HISS gives P on N's site next to a vacancy of N in wurtzite GaN (space group P63mc) (net spin 0 μB at charge +1 and 1 μB at charge 0, in a metastable form at charge +1) (remark: such values missed their lab check) a relaxation energy in charge state +1, from the equilibrium geometry of charge state 0 of 0.86 eV, a Huang–Rhys factor on the q = +1 potential energy surface, starting from the q = 0 structure of 30, an accepting-mode phonon energy ħΩ for charge state +1, along the +1/0 configuration coordinate of 25 meV, a relaxation energy in charge state 0, from the equilibrium geometry of charge state +1 of 0.83 eV, a Huang–Rhys factor on the q = 0 potential energy surface, starting from the q = +1 structure of 28 and an accepting-mode phonon energy ħΩ for charge state 0, along the +1/0 configuration coordinate of 26 meV. r²SCAN gives a N dopant on an O site in anatase TiO2 (space group I41/amd) (total spin moment of 1 μB in the +6 charge state and 0 μB in the +5 charge state, with a metastable structure in the +5 charge state) (remark: it has rearranged away from the named sites; one charge is never the lowest (negative U); an unsure charge correction; from an extrapolated curve; such values missed their lab check) a relaxation energy in charge state +6, from the equilibrium geometry of charge state +5 of 1.41 eV and a Huang–Rhys factor on the q = +6 potential energy surface, starting from the q = +5 structure of 29. r²SCAN gives a S dopant on an O site next to the O vacancy in monoclinic Ga2O3 (3-fold Ga-coordinated O site (mean distance 1.91 Å) and 4-fold Ga-coordinated O site (mean distance 2.01 Å), total magnetic moment 0 μB for q = +2 and 1 μB for q = +1, metastable configuration for q = +1) (remark: one charge is never the lowest (negative U); one charge would lose its carrier to a band; such values missed their lab check) a relaxation energy in charge state +2, from the equilibrium geometry of charge state +1 of 0.74 eV, a Huang–Rhys factor on the q = +2 potential energy surface, starting from the q = +1 structure of 20, an accepting-mode phonon energy ħΩ for charge state +2, along the +2/+1 configuration coordinate of 28 meV and an accepting-mode phonon energy ħΩ for charge state +1, along the +2/+1 configuration coordinate of 15 meV. DD-r2SCAN predicts that a P dopant on an Al site in 2H-AlN (net magnetization 0 μB (q = 0), 1 μB (q = -1)) (remark: one charge is never the lowest (negative U); such values missed their lab check) has a relaxation energy in charge state 0, from the equilibrium geometry of charge state -1 of 2.06 eV, a Huang–Rhys factor on the q = 0 potential energy surface, starting from the q = -1 structure of 31, an accepting-mode phonon energy ħΩ for charge state 0, along the 0/-1 configuration coordinate of 63 meV, a relaxation energy in charge state -1, from the equilibrium geometry of charge state 0 of 1.72 eV, a Huang–Rhys factor on the q = -1 potential energy surface, starting from the q = 0 structure of 41 and an accepting-mode phonon energy ħΩ for charge state -1, along the 0/-1 configuration coordinate of 38 meV. DD-r2SCAN gives a Si dopant on a Hf site next to the O vacancy in monoclinic HfO2 (space group P21/c) (on O bonded to 3 Hf at 2.08 Å on average, magnetization 0 μB per cell at charge -2 and 1 μB per cell at charge -3, not the lowest-energy form at charge -2) (remark: it has rearranged away from the named sites; a lower electronic state was found; one charge is never the lowest (negative U); from an extrapolated curve; such values missed their lab check) a relaxation energy in charge state -3, from the equilibrium geometry of charge state -2 of 1.67 eV and a Huang–Rhys factor on the q = -3 potential energy surface, starting from the q = -2 structure of 46. HSE gives C on O's site next to interstitial K in alpha-quartz SiO2 (space group P3221) (net spin 0 μB at charge +3 and 1 μB at charge +2) (remark: it has rearranged away from the named sites; the same atoms are lower as another defect; the pair isn't bound at some charges; an unsure charge correction; such values missed their lab check) a relaxation energy in charge state +3, from the equilibrium geometry of charge state +2 of 2.00 eV and a relaxation energy in charge state +2, from the equilibrium geometry of charge state +3 of 2.25 eV. r²SCAN gives Bi on Al's site in alpha-Al2O3 (space group R-3c) (net spin 1 μB at charge -1 and 0 μB at charge -2) (remark: such values missed their lab check) a relaxation energy in charge state -1, from the equilibrium geometry of charge state -2 of 1.53 eV, a Huang–Rhys factor on the q = -1 potential energy surface, starting from the q = -2 structure of 35, an accepting-mode phonon energy ħΩ for charge state -1, along the -1/-2 configuration coordinate of 36 meV, a relaxation energy in charge state -2, from the equilibrium geometry of charge state -1 of 1.40 eV, a Huang–Rhys factor on the q = -2 potential energy surface, starting from the q = -1 structure of 30 and an accepting-mode phonon energy ħΩ for charge state -2, along the -1/-2 configuration coordinate of 38 meV. r²SCAN predicts that a C dopant on an O site next to a H interstitial defect in cubic In2O3 (total spin moment of 0 μB in the +3 charge state and 1 μB in the +2 charge state, with a metastable structure in the +3 charge state) (remark: it has rearranged away from the named sites; one charge is never the lowest (negative U); from an extrapolated curve; such values missed their lab check) has a relaxation energy in charge state +2, from the equilibrium geometry of charge state +3 of 1.13 eV and a Huang–Rhys factor on the q = +2 potential energy surface, starting from the q = +3 structure of 37. DD-r2SCAN predicts that a N dopant on an O site in α-quartz GeO2 (total spin moment of 1 μB in the +2 charge state and 2 μB in the +1 charge state, with a metastable structure in the +1 charge state) (remark: it has rearranged away from the named sites; the same atoms are lower as another defect; such values missed their lab check) has a relaxation energy in charge state +2, from the equilibrium geometry of charge state +1 of 2.03 eV, a Huang–Rhys factor on the q = +2 potential energy surface, starting from the q = +1 structure of 86, an accepting-mode phonon energy ħΩ for charge state +2, along the +2/+1 configuration coordinate of 21 meV, a relaxation energy in charge state +1, from the equilibrium geometry of charge state +2 of 2.34 eV, a Huang–Rhys factor on the q = +1 potential energy surface, starting from the q = +2 structure of 140 and an accepting-mode phonon energy ħΩ for charge state +1, along the +2/+1 configuration coordinate of 15 meV. HISS gives Co on Hf's site in HfSiO4 (space group I41/amd) (net spin 3 μB at charge -2 and 2 μB at charge -3) (remark: such values missed their lab check) a relaxation energy in charge state -2, from the equilibrium geometry of charge state -3 of 1.13 eV, a Huang–Rhys factor on the q = -2 potential energy surface, starting from the q = -3 structure of 28, an accepting-mode phonon energy ħΩ for charge state -2, along the -2/-3 configuration coordinate of 34 meV, a relaxation energy in charge state -3, from the equilibrium geometry of charge state -2 of 1.04 eV, a Huang–Rhys factor on the q = -3 potential energy surface, starting from the q = -2 structure of 27 and an accepting-mode phonon energy ħΩ for charge state -3, along the -2/-3 configuration coordinate of 31 meV. r²SCAN gives N on C's site next to interstitial H in 4H-SiC (space group P63mc) (on the quasi-cubic site of C, net spin 1 μB at charge +1 and 0 μB at charge 0) (remark: one charge is never the lowest (negative U); from an extrapolated curve; such values missed their lab check) a relaxation energy in charge state +1, from the equilibrium geometry of charge state 0 of 0.59 eV and a Huang–Rhys factor on the q = +1 potential energy surface, starting from the q = 0 structure of 9.6.